Calculated properties

We ran DFT (LDA) on CuAl2-type Ta$_{2}$Ni (on the lattice of Ta2Si) and found that its electronic DOS in a window of about ±0.2 eV centered on the Fermi energy is 1.109 states/eV per atom.
We ran DFT-r2SCAN on Y2RuSi (Amm2) and found that its electronic DOS in a window of about ±0.2 eV centered on the Fermi energy is 0.543 states/eV per atom, its average band velocity magnitude at E$_{F}$ is 3.464 10⁵ m/s, its unscreened plasma energy averaged over polarisation directions is 2.994 eV and its product of resistivity and electron mean free path, averaged over directions is 21.42 10⁻¹⁶ Ω m².
When Co1 Ga2 (P4/mmm, #123) (-2% biaxial strain in the (110) plane) is calculated with r2SCAN+rVV10, the electronic DOS in a window of about ±0.2 eV centered on the Fermi energy is 0.497 states/eV per atom, the average band velocity magnitude at E$_{F}$ is 5.611 10⁵ m/s, the unscreened plasma energy averaged over polarisation directions is 5.996 eV, the product of resistivity and electron mean free path, averaged over directions is 9.274 10⁻¹⁶ Ω m², the strain energy is 9.250 meV per atom and the mean in-plane normal stress in the tension-positive convention is -5.274 GPa.
We ran WC on Ca2 P1 (Pnnm, #58) and found that its electronic DOS in a window of about ±0.2 eV centered on the Fermi energy is 0.953 states/eV per atom.